r2SCAN run on Ta-Cr-Mo compound Ta4CrMo in Amm2 finished: near-Fermi-level density of states (DOS, window half-width ≈ 0.2 eV) = 0.824 states/eV per atom
PBEsol run on Ti2Si2O7 in C2/m, uniaxially strained by +2.25% along [010], zero transverse strain finished: total magnetic moment per atom = 0.18 μB per atom
r2SCAN run on Ti2CrN in R3m finished: theoretical density = 5.159 g/cc, avg. NN distance r_NN = 2.264 Å, unit-cell edge length a = 2.958 Å, c = 20.61 Å, average distance from the Cr site to its 12 nearest neighbors = 2.888 Å
v2-sregTM run on Mn-Pd-Al compound MnPd2Al in I4/mmm finished: near-Fermi-level density of states (DOS, window half-width ≈ 0.2 eV) = 0.369 states/eV per atom, mean Fermi velocity ⟨v_F⟩ = 5.492 10⁵ m/s, spin polarization near the Fermi level = -18.45 %, maximum site-projected spin moment = 3.731 Bohr magnetons; vs measured: MnPd2Al (phase not stated): ordered moment 4.4 μB (for Mn, disordered, neutron diffraction)